{"formula": "Mg4 Ni1 Zn1", "sg": "Fmmm", "case": "tin incorporated on the zinc sublattice, 1 in every 4 substituted", "xc": "HSE", "energy of substitution [eV]": -0.3}
{"formula": "Au1 In1 Zr1", "sg": "P6_3/mmc", "case": "(11-20) surface plane, thickness t = 9.6 Å", "xc": "BLYP", "remark": "doubtful: it includes the strain energy of another functional's geometry", "E_surf [J/m2]": 0.8}
{"formula": "Au2Zn3", "sg": "P-3m1", "case": "Pd substituting for Au, 1 in 18", "xc": "LDA", "remark": "doubtful: it includes the strain energy of another functional's geometry", "energy of substitution [eV]": -0.7}
{"formula": "Ba3 Ge2 Ni1 O8", "sg": "P-3m1", "case": "fluorine incorporated on the oxygen sublattice (5-fold site), 1 in every 16 substituted", "xc": "GGA-PBEsol", "computed largest spacing between adjacent energy levels near the Fermi level [eV]": 0.537, "computed highest occupied to lowest unoccupied eigenvalue gap [eV]": 0.000}
{"formula": "Cr2 O6 Te1", "case": "slab model of the (001) surface, thickness: approx. 9 Å", "xc": "HSE12s", "maximum site-projected spin moment [μB]": 2.607}
{"formula": "Cu4 In1 La1", "sg": "F-43m", "case": "neutral copper monovacancy, 24-atom supercell, elemental reference states", "xc": "optB86b-vdW", "remark": "doubtful: it includes the strain energy of another functional's geometry", "formation enthalpy [eV]": 1.0}
{"formula": "Fe4 Rh1 Ta1", "sg": "F-43m", "xc": "mBEEF", "average DOS within approximately ±0.4 eV of the Fermi level [states/eV per atom]": 0.876, "electron spin polarization in an energy window around EF [%]": -27.68, "maximum site-projected spin moment [μB]": 2.230}
{"formula": "Au3 Cu1 Pd2 Sn6", "sg": "P-3m1", "xc": "BEEF-vdW", "computed bandgap energy [eV]": 0.0}
{"formula": "Ge4 Nb3 Ni4 W1", "sg": "Pm", "xc": "SevenNet-0 (machine-learned potential)", "Hill shear modulus [GPa]": 41.08, "VRH-averaged elastic modulus E [GPa]": 115.0, "Γ-point frequency of the computational cell's topmost phonon branch [cm⁻¹]": 244.5, "Voigt-Reuss-Hill Poisson ratio ν_VRH": 0.399, "isotropic aggregate VP [km s⁻¹]": 5.073, "S-wave velocity of the polycrystalline material [km s⁻¹]": 2.076}
{"formula": "Ta3Al", "sg": "Cmcm", "case": "(001) surface, 4.7 Å film", "xc": "r²SCAN", "computed bandgap energy [eV]": 0.0, "experiment": "bulk Ta3Al (phase not stated): band gap = 0 eV (metallic, no gap)"}
{"formula": "Cu1 Pt1 Sb1", "sg": "F-43m", "case": "(110) surface plane, thickness t = 10.7 Å", "xc": "HSEsol", "remark": "doubtful: it includes the strain energy of another functional's geometry", "E_surf [J/m2]": 1.1}
{"formula": "Fr2PdBr6", "sg": "Fm-3m", "case": "(111) surface, 12.4 Å film", "xc": "HSE", "E_vac − E_CBM [eV]": 4.8}
{"formula": "Ge1 Se6 Sn5", "sg": "C2/m", "xc": "GAM", "computed highest occupied to lowest unoccupied eigenvalue gap [eV]": 0.000}
{"formula": "Ca1 O4 Ti2", "sg": "Cmcm", "case": "aluminum incorporated on the titanium sublattice, 1 in every 12 substituted", "xc": "r²SCAN", "energy of substitution [eV]": 0.2}
{"formula": "Mg2Hf2CuAgZn2", "sg": "P-4m2", "xc": "optB86b-vdW", "remark": "doubtful: it includes the strain energy of another functional's geometry", "ΔH_mix relative to MgHfCuZn (F-43m) and MgHfAgZn (F-43m) [meV/atom]": 0.162}
{"formula": "Ba2 O6 Pd1 Y1", "sg": "Fm-3m", "case": "neutral palladium monovacancy, 40-atom host supercell", "xc": "PBEsol+DMFT", "highest long-lived on-site d-electron moment in the paramagnetic (PM) phase [μB]": 0.257, "maximum equal-time d-shell moment [μB]": 1.225}